* Ti(CH2)(CH3)Cp2 adsorbed on Si/Ti-terminated C54-TiSi2(131) (axes a < b < c): optB88-vdW//rev-vdW-DF2 (remark: the same calculation in rev-vdW-DF2 missed its lab check) formation energy (against Ti(s), CH4(g) and H2(g)) 9.77 eV
* adsorbed SiI on Cu(111): optB88-vdW//rev-vdW-DF2 (remark: the same calculation in rev-vdW-DF2 missed its lab check) formation energy (against SiH4(g), HI(g) and H2(g)) -1.05 eV